DFT results

## chalcopyrite LiInTe2
r2SCAN+rVV10 results
electron DOS mass m_de: 0.26 mₑ
CB effective density of states at room temperature: 3.3e+18 cm^-3
energy difference between the first and second conduction bands: 0.59 eV
m_h: 0.71 mₑ
DOS effective mass m*_DOS (holes): 0.87 mₑ
effective density of states at the valence band edge at room temperature: 2e+19 cm^-3

## Rb3SmSc2Te6 [C2/m]
r2SCAN+rVV10 results
electron DOS mass m_de: 1.7 mₑ
CB effective density of states at room temperature: 5.3e+19 cm^-3
energy difference between the first and second conduction bands: 0.14 eV
m_h: 0.48 mₑ
DOS effective mass m*_DOS (holes): 0.92 mₑ
effective density of states at the valence band edge at room temperature: 2.2e+19 cm^-3

## C34H28O2 [P-1]
r2SCAN+rVV10 results
electron DOS mass m_de: 8.0 mₑ
CB effective density of states at room temperature: 5.7e+20 cm^-3
energy difference between the first and second conduction bands: 0.17 eV
m_h: 25 mₑ
DOS effective mass m*_DOS (holes): 10 mₑ
effective density of states at the valence band edge at room temperature: 8.3e+20 cm^-3

## NaSCN [Pnma]
r2SCAN meta-GGA results
electron DOS mass m_de: 3.2 mₑ
CB effective density of states at room temperature: 1.4e+20 cm^-3
energy difference between the first and second conduction bands: 0.00 eV
m_h: 2.1 mₑ
DOS effective mass m*_DOS (holes): 4.3 mₑ
effective density of states at the valence band edge at room temperature: 2.2e+20 cm^-3